Simulation summary

| Crystal | Space group | Theory | Remark | Formation energy [eV/atom] |
|---|---|---|---|---|
| MnO₈Zr₃ | R3̄m | rev-vdW-DF2 | - | -3.08 |
| In₂Sb₂Se₃Te₃ | P2/m | PET-OMAD-S (machine-learned potential) | doubtful: it includes the strain energy of another functional's geometry | -0.26 |